DFT results

[DFT-PBEsol] ZrTiPd (I4mm): energy of formation = -0.46 eV per atom
[optPBE-vdW] Ag2MnF6 (C2/m) (remark: doubtful: it includes the strain energy of another functional's geometry): energy of formation = -1.94 eV per atom
[r2SCAN+rVV10] SrPb₂O₂BrCl (P-1): volume = 24.7 Å³ per atom
[DFT (r2SCAN)] TiRhCuAl (F-43m), neutral Cu vacancy defect (Vac(Cu)), 32-site supercell, all Δμ = 0 relative to the elemental phases: defect formation energy = 0.64 eV
[DFT (r2SCAN)] RbMnSe₂ (I-4m2), (100) surface, thickness t = 7.9 Å: computed band gap = 0.00 eV
[BEEF-vdW] Sr₄Ca₃Au₂ (C2/m), (010) surface, thickness t = 8.3 Å: density of states within about 0.2 eV of the Fermi level = 0.935 states/eV per atom
[DFT (LDA)] V₄Al₅ (I4/mmm), (001) surface, thickness t = 7.1 Å: density of states within about 0.2 eV of the Fermi level = 0.830 states/eV per atom
[DFT (LDA)] TaSe₂H (R3m), 2D sheet, 2-layer stack: computed smallest direct gap = 2.013 eV
[PET-OMat-S (machine-learned potential)] Y2PTe (P63/mmc): volume = 25.9 Å³ per atom
[SevenNet-l3i5 (machine-learned potential)] Ge₃Si₆C (R3m): shear modulus (Hill average) = 37.84 GPa, Young's modulus (Hill average) = 98.56 GPa, elastic constant C11 = 119.4 GPa, elastic constant C12 = 54.32 GPa, elastic constant C13 = 58.08 GPa, elastic constant C33 = 182.7 GPa
[mBEEF] B₆P₅As (Cm), neutral P vacancy defect (Vac(P)) (site 4 of 5), supercell of 24 atoms: net spin moment of the cell = 0.999 μB, largest spin moment on one atom = 0.338 μB
[TASK] Ba₂AuSb (Fm-3m), (110) surface, thickness t = 14.3 Å: electron affinity = 1.47 eV